Calculated properties

Within LAK on r2SCAN geometries, an O atom (bonded to 1 In and 3 Zn; 3.53 Å from the defect) at an O vacancy (charge +2; the missing O was bonded to 2 In and 2 Zn; nearest metals Zn at 2.1 Å, Zn at 2.2 Å, In at 2.3 Å, In at 2.8 Å and In at 3.3 Å) in In-Zn-O in the amorphous phase (In:Zn at. ratio 1:1) (remark: such values missed their lab check; a learned potential made the glass) is found to have a ¹⁷O quadrupole coupling C_Q (eQV_zz/h) of -1.03 MHz.

an O dangling bond (backed by one Si) with added H near the interface of amorphous SiO2 on monolayer MoS2 (1.5 Å into the amorphous SiO2 from interface 1) was studied in r2SCAN+rVV10 (remark: one site in one model; a lower structure may be missing; the same calculation in HSE06 missed its lab check), where its passivation energy relative to a free H atom (positive for binding), EF at the valence-band edge of monolayer MoS₂ equals 5.13 eV, its E_bind (free H atom reference, >0 = bound), EF at midgap of single-layer MoS₂ equals 4.26 eV and its binding energy of H relative to the free atom (positive = bound), Fermi energy at the conduction band edge of monolayer MoS₂ equals 3.40 eV.

Within DFT-r2SCAN, an O atom (bonded to 2 Ga and 1 Zn; 3.90 Å from the defect) at interstitial H (charge -1; as a hydroxyl; nearest metals Zn at 2.4 Å, Ga at 2.4 Å, Ga at 2.6 Å, Ga at 2.8 Å and Zn at 3.1 Å) in non-crystalline In–Ga–Zn oxide with [In]:[Ga]:[Zn] = 1:3:6 (remark: not checked against measurements; a learned potential made the glass; metals trap two of the electrons, and in HSE06 such forms are almost never as stable as charge +1; without the cell's charged background, about 0.2 eV higher per unit of positive charge; with the core hole its sign may differ) is found to have an initial-state O 1s core-level binding energy shift relative to the O average in the defect-free film of 0.63 eV and an initial-state contribution to the O 1s binding energy shift, referenced to the same atom with no defect present of 0.04 eV.

Within RPBE//rev-vdW-DF2, the reaction Mo(C6H6)2* → Mo(C6H6)* + C6H6* on Mo(111) (remark: this method puts whole depositions too far uphill) is found to have a reaction energy for separately adsorbed reactants and products of -3.66 eV.